monoclinic AlNbO₄ (aluminum niobate) (P2/c, monoclinic)
functional: PBEsol
average distance from the Al site to its 8 nearest neighbors: 2.181 Å

monoclinic Nb₂AlLaO₈ (C2, monoclinic)
functional: PBE
average distance from the Al site to its 8 nearest neighbors: 2.329 Å